r²SCAN+rVV10 predicts that the reaction SiH3Cl(g) → SiH3* + Cl* (dissociative adsorption; SiH3 goes to the Ge atom and Cl to the Si atom) at the two atoms of one dimer (bare Si and bare Ge) on otherwise H-terminated Si(001)-(2×1) (2.36 nm² slab cell) has a d(Si–Ge) at the TS (bond formed) of 2.95 Å, a d(Cl–Si) at the TS (bond formed) of 2.31 Å, a d(Si–Cl) at the TS (bond cleaved) of 2.26 Å and a lower bound on the imaginary frequency of the transition state of 144 cm⁻¹.